Simulation summary

BeCd4Se2Te3 (Cm, monoclinic), uniaxial strain ∥ [001]: -2% by r²SCAN → E(ε) − E(0) 1.244 meV atom⁻¹, stress along the uniaxial loading direction (positive for tension) -0.607 GPa
Pb2CGe (Pm) by PBEsol → calculated band gap Eg 0.0 eV